First-principles data

## manganese-containing Σ = 3 (110) twist boundary in body-centred cubic Mo, substituting for Mo, 4.75 solute atoms per nm²
r²SCAN + Landauer transport results
remark: this method missed its lab check on pure metals' clean boundaries; the functionals differ widely on the added resistance; what a magnetic solute adds depends strongly on the functional; may not be converged
specific resistance of one spin channel alone (spin up): 1.88 fΩ m²
specific resistance of one spin channel alone (spin down): 2.01 fΩ m²

## Mn occupying the Ru sublattice at the Σ9 (221)[11̄0] symmetric tilt boundary of CsCl-structured RuAl, 1.25 solute atoms per nm²
PBEsol + Landauer transport results
remark: the same calculation in r2SCAN missed its lab check on pure metals' clean boundaries; what a magnetic solute adds depends strongly on the functional; may not be converged
specific resistance of one spin channel alone (spin up): 1.92 fΩ m²
specific resistance of one spin channel alone (spin down): 2.03 fΩ m²

## Co at the Σ3 (111)[1-10] symmetric tilt grain boundary (coherent twin) in fcc Ir, substituting for Ir, 3.12 solute atoms per nm²
LDA + Landauer transport results
remark: the same calculation in r2SCAN missed its lab check on pure metals' clean boundaries; what a magnetic solute adds depends strongly on the functional; may not be converged
specific resistance of one spin channel alone (spin up): 0.477 fΩ m²
specific resistance of one spin channel alone (spin down): 0.269 fΩ m²

## Ru at the Σ13 (431)[-111] symmetric tilt grain boundary in fcc Cu, substituting for Cu, 1.02 solute atoms per nm²
r²SCAN + Landauer transport results
remark: this method missed its lab check on pure metals' clean boundaries; what a magnetic solute adds depends strongly on the functional; the functionals differ on the solute's moment; may not be converged
specific resistance of one spin channel alone (spin up): 0.489 fΩ m²
specific resistance of one spin channel alone (spin down): 0.713 fΩ m²